[HISS] O-vacancy defect with NH added, near the a-HfO2/a-InGaZn4O7 heterointerface, in the amorphous InGaZn4O7, 0.6 Å away from interface 1 (remark: one site in one model; a metastable level in HSE06; the glass itself may hold the carrier; the passivant doesn't stay bonded at the defect; the same calculation in HSE06 missed its lab check): (+3/+2) charge transition level above the VBM of amorphous InGaZn4O7 = 2.67 eV